r²SCAN+rVV10 run on methylated amorphous SiO2 (a model of SiOCH), with 2.8 Si-CH3 and 1.4 OH per nm², full inhibitor layer of methoxytrimethylsilane (bound by SiMe3(OMe) + H* → SiC3H9* + CH4O), 1.45 nm² cell, 0.7 molecules per nm² (remark: another form might fill its gaps; one patch of a glass that a learned potential made; the slab may have a lower form; this layer may not form) finished: mean length of the Si-O bonds to the surface = 1.66 Å, mean Bader charge of a molecule's largest adsorbed fragment = 0.87 e, change in the cell's dipole moment from the uninhibited surface (positive if its positive end points outward) = 0.18 e Å